PhSH adsorbed on bare α-MoO3(010), molecularly adsorbed at 0.77 per nm² | r2SCAN+rVV10 (remark: the gap nearly closes, so it's sensitive to the cell and method) | q$_{ads}$ (Bader, net) 0.24 e | shift in the local vacuum level above the surface upon adsorption -0.58 eV
pyridine adsorbed on bare Si0.5Ge0.5(100), with buckled dimers (p(2×2)), molecularly adsorbed at 0.82 per nm² | r2SCAN+rVV10 (remark: one random arrangement of the alloy) | q$_{ads}$ (Bader, net) -0.11 e | shift in the local vacuum level above the surface upon adsorption -1.28 eV
CF$_3$COOH adsorbed on clean Ge(100)-(2×2), primitive cell, buckled dimers, molecularly adsorbed at 0.78 per nm² | r2SCAN+rVV10 | q$_{ads}$ (Bader, net) -0.97 e | shift in the local vacuum level above the surface upon adsorption 0.32 eV
CC(C)O adsorbate on Mo(110) | rev-vdW-DF2 (remark: some starts fell apart, so it may be short-lived) | total net Bader charge summed over the adsorbate atoms -2.26 e | adsorption-induced work function change at a coverage of one adsorbate per 1.12 nm² 0.22 eV | highest adsorbate normal-mode frequency (harmonic approximation) 1124 cm⁻¹
BCl adsorbate on Rh(211) | rev-vdW-DF2 | total net Bader charge summed over the adsorbate atoms -0.01 e | adsorption-induced work function change at a coverage of one adsorbate per 1.07 nm² 0.05 eV | highest adsorbate normal-mode frequency (harmonic approximation) 636 cm⁻¹
atomic H adsorbed on Ni/Si-terminated NiSi(111) precovered with 1.3 (Cp) per nm², 1.54 nm² cell | rev-vdW-DF2 | total net Bader charge summed over the adsorbate atoms -0.64 e | adsorption-induced work function shift Δφ 0.01 eV | highest adsorbate normal-mode frequency (harmonic approximation) 1999 cm⁻¹
atomic O adsorbed on Ru(0001) precovered with 2.9 tmm per nm², 1.02 nm² cell, tmm: trimethylenemethane | rev-vdW-DF2 | total net Bader charge summed over the adsorbate atoms -0.88 e | adsorption-induced work function shift Δφ 0.11 eV | highest adsorbate normal-mode frequency (harmonic approximation) 467 cm⁻¹
H2O2 adsorbed on bare Cu(111), coverage 1.14 per nm², intact | r2SCAN+rVV10 (remark: at best metastable, as a reacted form is lower in r2SCAN+rVV10) | q$_{ads}$ (Bader, net) -0.05 e | ΔWF on adsorption 0.00 eV
CH$_3$N(CH$_2$)CH$_3$ on the Al-terminated (110) surface of Al$_3$Ta | rev-vdW-DF2 | total net Bader charge summed over the adsorbate atoms -0.83 e | adsorption-induced work function change at a coverage of one adsorbate per 1.4 nm² -0.44 eV | highest adsorbate normal-mode frequency (harmonic approximation) 3020 cm⁻¹
SiH3(NEt2) adsorbed on α-cristobalite SiO2(101) with 4.9 single silanols per nm², coverage 0.61 per nm², intact | r2SCAN+rVV10 | q$_{ads}$ (Bader, net) 0.09 e | shift in the local vacuum level above the surface upon adsorption -0.38 eV
(benzene)(1,3-cyclohexadiene)ruthenium adsorbed on bare TiN(100), coverage 0.86 per nm², intact | r2SCAN+rVV10 (remark: partly dissociated, with a bond stretched by over 18%) | q$_{ads}$ (Bader, net) -0.69 e | ΔWF on adsorption 0.19 eV
SiOC(CH3)(CHC(CH3)(O)) adsorbed on Co(0001) | rev-vdW-DF2 (remark: some starts fell apart, so it may be short-lived) | total net Bader charge summed over the adsorbate atoms -0.18 e | adsorption-induced work function change at a coverage of one adsorbate per 0.85 nm² -1.00 eV | highest adsorbate normal-mode frequency (harmonic approximation) 3051 cm⁻¹